Q: What does DFT-PBEsol give for wurtzite CdS (P63mc) (-2% uniaxial strain along [11-20]) (remark: doubtful)?
A: The mean clamped-ion dielectric constant is 6.294 and the static refractive index n(0) averaged over directions is 2.509.
Experiment gives unstrained CdS (P63mc) a refractive index of 2.5 (visible spectrum). Experiment gives unstrained CdS (wurtzite, P63mc) an electronic permittivity of 5.31.

Task: estimate the SCAN result for Pb5As (R32).
Answer: density of states within about 0.2 eV of the Fermi energy 0.501 states/eV per atom

Task: estimate the DFT-PBEsol result for indium gallium phosphide (InGa3P4) (Cm, #8) (under biaxial strain of +3.6% in the (100) plane).
Answer: total energy per atom referenced to zero strain 27.56 meV atom⁻¹ and average in-plane normal stress (+ tensile, − compressive) 5.535 GPa

Task: estimate the MACE-MPA-0 (machine-learned potential) result for Ga4NAs3 (Cmmm, #65) (under 12 GPa pressure).
Answer: atomic volume 15.1 Å3/atom

Q: What does DFT-PBEsol give for tantalum oxide (Ta2O5) (Pmmn, #59) (under biaxial strain of +0.75% in the (001) plane)?
A: The me* is 0.41 m_0.

Q: What does DFT-PBEsol give for lead zirconium titanium oxide (Pb3ZrTi2O9) (P4mm, #99)?
A: The me* is 0.82 m_0.

Q: What does DFT-PBEsol give for barium strontium zirconium oxide (BaSrZr2O6) (Amm2, #38) (under biaxial strain of +3% in the (001) plane)?
A: The a-axis length is 8.567 angstrom, the b lattice parameter is 6.060 angstrom, the unit-cell edge length c is 5.769 angstrom, the mass per unit volume is 5.582 g/cm3, the avg. NN distance rNN is 2.239 angstrom and the smallest first-neighbour distance of zirconium is 2.080 angstrom.

Q: What does DFT-PBEsol give for Mg2SnGeO6 (R3) (+1% uniaxial strain along [11-20])?
A: The theoretical electronic band gap is 2.87 eV.